First-principles data

MoN (space group Pnma), dissolved Si, rich limits set by the pure elements or spontaneous vacancies, ignoring other compounds
functional: PBEsol on r²SCAN geometries
remark: the same calculation in r2SCAN missed its lab check; the perfect host can distort, which makes this less sure; may not be converged with the cell's size; this route is in doubt
equilibrium activation energy Q for diffusion via Mo vacancies in the Mo-rich limit, measured from its lowest-energy site: 3.43 eV
equilibrium activation energy Q for diffusion via Mo vacancies in the N-rich limit, measured from its lowest-energy site: 2.36 eV

MoSi2 (moly disilicide) (space group I4/mmm), Ag solute, Δμi ≤ 0 and vacancy E_f ≥ 0 as the only bounds on the rich limits, no limits from other compounds
functional: RPBE on r²SCAN geometries
remark: the same calculation in r2SCAN missed its lab check; may not be converged with the cell's size; this route is in doubt
equilibrium activation energy Q for diffusion via Mo vacancies in the Mo-rich limit, measured from its lowest-energy site: 11.19 eV
equilibrium activation energy Q for diffusion via Si vacancies in the Mo-rich limit, measured from its lowest-energy site: 2.38 eV
equilibrium activation energy Q for diffusion via Mo vacancies in the Si-rich limit, measured from its lowest-energy site: 7.86 eV
equilibrium activation energy Q for diffusion via Si vacancies in the Si-rich limit, measured from its lowest-energy site: 3.19 eV